| Compound | Space group | Case | Functional | Remark | Result |
|---|---|---|---|---|---|
| Si | Fd-3m | slip by 1/6[11-2] on (111), twinning-type slip in the glide set, adjacent to an intrinsic stacking fault | r2SCAN | - | slip vector length 2.223 Å |
| ZrO2:Ca (Pca2₁, 3.12% cation-site substitution, 1.56% of O sites vacant for charge balance) | - | (111) film, +3% epitaxial strain, one Zr31CaO63 SQS supercell | r²SCAN+rVV10 | - | density 5.729 g/cm³; effective polar phonon frequency 256 cm-1 |
| *Al(CH3)ClF → *Al(CH3)Cl + *F on the Al/Ir-terminated IrAl(110) facet | - | - | rev-vdW-DF2 | this method puts whole depositions too far uphill | reaction energy (each species adsorbed separately) 0.81 eV |
| Cl occupying Al sites at the coincidence-lattice interface of Al3Sc(111) against Ti-terminated TiN(111) | - | areal solute density 1/0.87 nm⁻², commensurate 1:4 surface cells, θ = 0°, ε(TiN) = -3.4%, -3.4% | r2SCAN | not checked against measurements; an idealized interface, with no sites tried inside the TiN; the conductor would break within itself first | free-surface segregation energy from a substitutional site in bulk Al3Sc (negative if bound) (solute on the TiN fracture surface) -4.07 eV |